DFT results

UO2 (Fm-3m) by rVV10 => spin moment of U 1.66 μB; vs measured: ordered moment = 1.82 μB (for U, neutron diffraction)
uranium diarsenide (P4/nmm, No. 129) by rev-vdW-DF2 => spin moment of U 1.48 μB; vs measured: ordered moment = 1.6 μB (tetragonal, for U, neutron diffraction)
UO (Fm-3m) by GGA-PBE => spin moment of U 1.54 μB
USi3 (Pm-3m) by rVV10 => spin moment of U 0.00 μB
URu2Si2 (I4/mmm, No. 139) by PBE0 => spin moment of U 2.36 μB; vs measured: ordered moment = 0.03 μB (for U, approximate saturation moment)
rock-salt uranium mononitride by r²SCAN+D4 => spin moment of U 1.52 μB; vs measured: ordered moment = 0.75 μB (for U)
uranium diboride (P6/mmm, No. 191) by rVV10 => spin moment of U 0.00 μB
uranium disilicide (I4_1/amd, No. 141) by HSE => spin moment of U 2.33 μB
uranium trialuminide (Pm-3m, No. 221) by HSE06+D3 => spin moment of U 2.37 μB
U3Si (I4/mcm) by BLYP => spin moment of U 0.00 μB